Calculations on Zr2Ti3NbN6 (P3m1) with MS0 yield a D(E) averaged from about 0.4 eV below to about 0.4 eV above EF of 0.385 states/eV per atom.
With GGA-PBEsol, we obtain for tetragonal Y2Ni4GeSb3 (P-4m2) a D(E) averaged from about 0.4 eV below to about 0.4 eV above EF of 0.479 states/eV per atom.
With GGA-PBEsol, we obtain for a neutral Ga vacancy (site 3 of 3) in HfRh4Ga3 (P4/mmm) (32-atom cell) a D(E) averaged from about 0.4 eV below to about 0.4 eV above EF of 0.292 states/eV per atom.
With r²SCAN, we obtain for Zr4PN2 (Cmcm) a D(E) averaged from about 0.4 eV below to about 0.4 eV above EF of 0.441 states/eV per atom.
Calculations on a neutral As vacancy in InB3P2As2 (Amm2) (72-atom cell) with GGA-PBEsol yield a D(E) averaged from about 0.4 eV below to about 0.4 eV above EF of 0.146 states/eV per atom.
Calculations on a Mn substitutional on W (Mn_W) in D019 WIr3 (25% Mn doping) with GGA-PBEsol yield a D(E) averaged from about 0.4 eV below to about 0.4 eV above EF of 0.643 states/eV per atom, an electron spin polarization in an energy window around EF of 27.91 %, a net magnetic moment of the simulation cell (spin only) of 2.924 μ_B and a maximum local spin moment of 2.932 μ_B.
With vdW-DF3-opt1, we obtain for tetragonal CaAuZn2Ge (I4mm) a D(E) averaged from about 0.4 eV below to about 0.4 eV above EF of 0.335 states/eV per atom.
With GGA-PBEsol, we obtain for a Zn substitutional on In (Zn_In) in tetragonal FePd6In (P4/mmm) (substituted fraction x = 1/4) a D(E) averaged from about 0.4 eV below to about 0.4 eV above EF of 0.810 states/eV per atom, an electron spin polarization in an energy window around EF of -13.90 %, a net magnetic moment of the simulation cell (spin only) of 16.79 μ_B and a maximum local spin moment of 3.283 μ_B.
With r²SCAN, we obtain for Sc5HfAg4 (P4/mmm) a D(E) averaged from about 0.4 eV below to about 0.4 eV above EF of 0.953 states/eV per atom.
With rev-vdW-DF2, we obtain for a Re substitutional on Si (Re_Si) in tetragonal Co2HfSi2 (I4/mmm) (substituted fraction x = 1/10) a D(E) averaged from about 0.4 eV below to about 0.4 eV above EF of 0.619 states/eV per atom.
Calculations on orthorhombic Sr2Cu3S4O (Imm2) with GGA-PBEsol yield a D(E) averaged from about 0.4 eV below to about 0.4 eV above EF of 0.515 states/eV per atom.
With r²SCAN, we obtain for neutral antisite Cu on the Sn sublattice (Cu_Sn) in hexagonal BaCuSn (P-6m2) (24-atom simulation cell) a D(E) averaged from about 0.4 eV below to about 0.4 eV above EF of 0.571 states/eV per atom.
With HISS, we obtain for a Cl substitutional on Te (Cl_Te) (site 4 of 4) in trigonal HfSnS2Te2 (P3m1) (substituted fraction x = 1/12) a D(E) averaged from about 0.4 eV below to about 0.4 eV above EF of 0.226 states/eV per atom.
With GGA-PBEsol, we obtain for cubic Pd7AuNi4Zn4 (Fd-3m) (distant dopant pair) a D(E) averaged from about 0.4 eV below to about 0.4 eV above EF of 1.200 states/eV per atom, an electron spin polarization in an energy window around EF of -29.04 %, a net magnetic moment of the simulation cell (spin only) of 2.589 μ_B and a maximum local spin moment of 0.307 μ_B.
With rMS-RPBEl, we obtain for a neutral Pd vacancy (V_Pd) (site 4 of 4) in tetragonal Zr2Pd9Cu (P4/mmm) (24-atom simulation cell) a D(E) averaged from about 0.4 eV below to about 0.4 eV above EF of 0.611 states/eV per atom.
With DFT-LDA, we obtain for hexagonal Mg3Y3RhAgZn (P-6) a D(E) averaged from about 0.4 eV below to about 0.4 eV above EF of 0.740 states/eV per atom.
With r²SCAN, we obtain for a Ga substitutional on Si (Ga_Si) (next to 6 Hf and 2 Si) in C49 HfSi2 (Cmcm) (5% Ga doping) a D(E) averaged from about 0.4 eV below to about 0.4 eV above EF of 0.208 states/eV per atom.
With HSE, we obtain for tetragonal Fe2PtNi (I4/mmm) (remark: doubtful: the cells may be in different spin or electronic states, so their differences needn't come from the stated change) a D(E) averaged from about 0.4 eV below to about 0.4 eV above EF of 0.404 states/eV per atom, an electron spin polarization in an energy window around EF of -58.59 % and a maximum local spin moment of 3.303 μ_B.
With DFT-LDA, we obtain for a neutral Sr self-interstitial (Sr_i) in tetragonal Sr2Al7Si (P-4m2) (40-atom simulation cell) a D(E) averaged from about 0.4 eV below to about 0.4 eV above EF of 0.359 states/eV per atom.
With LAK, we obtain for orthorhombic Sr2IrAuIn4 (Amm2) a D(E) averaged from about 0.4 eV below to about 0.4 eV above EF of 0.440 states/eV per atom.
With DFT-LDA, we obtain for rhombohedral Zr2PS2 (R-3m) a D(E) averaged from about 0.4 eV below to about 0.4 eV above EF of 0.346 states/eV per atom.
With r²SCAN, we obtain for tetragonal Pb2CdSnTe4 (P4/mmm) (remark: doubtful) a D(E) averaged from about 0.4 eV below to about 0.4 eV above EF of 0.131 states/eV per atom.
Calculations on a neutral Ti-on-Pd antisite (site 3 of 5) in ZrTiPd14 (P4/mmm) (32-atom cell) with r2SCAN+SOC yield a D(E) averaged from about 0.4 eV below to about 0.4 eV above EF of 0.751 states/eV per atom.
Calculations on a Ga substitutional on Al (Ga_Al) in tetragonal NiAl (I4_1/amd) (substituted fraction x = 1/18) with HSE yield a D(E) averaged from about 0.4 eV below to about 0.4 eV above EF of 0.174 states/eV per atom.